Calculated properties

Crystal & Functional & Energy from the start [eV] \\
\hline
Si: silicon with 1 Ge and 1 Sb added, and 3 Si removed, in charge state −1, structure 55f95a & DFT (r2SCAN) & -1.38 \\